According to r²SCAN+rVV10, K<sub>2</sub>TlTe<sub>2</sub> in No. 72 has an electronic density of states at the Fermi level N(E<sub>F</sub>) of 0.36 per eV per atom.
At the DFT (r2SCAN) level, Gd<sub>5</sub>Fe<sub>2</sub>B<sub>6</sub> in No. 166 shows an electronic density of states at the Fermi level N(E<sub>F</sub>) of 0.51 per eV per atom.
According to DFT (r2SCAN), LaZn<sub>2</sub>GaGe in No. 129 has an electronic density of states at the Fermi level N(E<sub>F</sub>) of 0.16 per eV per atom.
At the DFT (r2SCAN) level, MgPdPtCu in Pmmm shows an electronic density of states at the Fermi level N(E<sub>F</sub>) of 0.36 per eV per atom.
At the DFT (r2SCAN) level, Y<sub>3</sub>NiIn<sub>2</sub>Ga<sub>3</sub> in No. 189 shows an electronic density of states at the Fermi level N(E<sub>F</sub>) of 0.38 per eV per atom.
According to DFT (r2SCAN), Y3Cu2In9 in Immm has an electronic density of states at the Fermi level N(E<sub>F</sub>) of 0.37 per eV per atom.
At the r²SCAN+rVV10 level, La3SbAs in Pnma shows an electronic density of states at the Fermi level N(E<sub>F</sub>) of 0.42 per eV per atom.
At the DFT (r2SCAN) level, VAlGe in No. 153 shows an electronic density of states at the Fermi level N(E<sub>F</sub>) of 0.41 per eV per atom.
At the r²SCAN+rVV10 level, Na2In2As3 in C2/m shows an electronic density of states at the Fermi level N(E<sub>F</sub>) of 0.13 per eV per atom.
At the DFT (r2SCAN) level, Dy<sub>11</sub>Ni<sub>4</sub>In<sub>9</sub> in No. 65 shows an electronic density of states at the Fermi level N(E<sub>F</sub>) of 0.50 per eV per atom.
At the DFT (r2SCAN) level, La<sub>2</sub>Zn<sub>7</sub>Sn in No. 115 shows an electronic density of states at the Fermi level N(E<sub>F</sub>) of 0.41 per eV per atom.
At the DFT (r2SCAN) level, Sc2Pd4Au3 in C2/m shows an electronic density of states at the Fermi level N(E<sub>F</sub>) of 0.46 per eV per atom.
At the DFT (r2SCAN) level, Pt<sub>13</sub>Ag<sub>3</sub> in No. 38 shows an electronic density of states at the Fermi level N(E<sub>F</sub>) of 1.26 per eV per atom.
According to DFT (r2SCAN), Ta<sub>2</sub>AgAl<sub>3</sub> in No. 194 has an electronic density of states at the Fermi level N(E<sub>F</sub>) of 0.19 per eV per atom.
According to DFT (r2SCAN), MgAu<sub>3</sub>Ge in No. 2 has an electronic density of states at the Fermi level N(E<sub>F</sub>) of 0.23 per eV per atom.
At the DFT (r2SCAN) level, La<sub>3</sub>Ir<sub>2</sub>Cu<sub>2</sub>Ge<sub>4</sub> in No. 71 shows an electronic density of states at the Fermi level N(E<sub>F</sub>) of 0.55 per eV per atom.